First-principles data

HSE06@PBE gives ordered GeS₀.₂₅Se₁.₇₅ (C2) ((010) in-plane biaxial strain of +1.5%) a theoretical band gap of 2.65 eV.

GW (G0W0@PBEsol) predicts that KNaO (F-43m) has a theoretical band gap of 3.14 eV.